* hydroxylated (-111) surface of monoclinic HfO2 with 2.3 terminal and 2.3 bridging OH groups per nm², surface Hf atom (bonded to 6 O, and to N of the adsorbate; 1.5 Å below the adsorbate-free surface's top heavy atom) beside intact adsorbed SiH(NMe2)3, coverage 0.76 per nm²: r2SCAN ΔSCF on r2SCAN+rVV10 geometries (remark: its lab check passed, but had no case like this; less sure for a transition metal in a compound) core-level Hf 4f7/2 binding-energy shift (relative to the substrate's own line) 0.19 eV, initial-state part of the Hf 4f7/2 shift (relative to the substrate's own line) 0.17 eV, final-state (screening) part of the Hf 4f7/2 shift (relative to the substrate's own line) 0.02 eV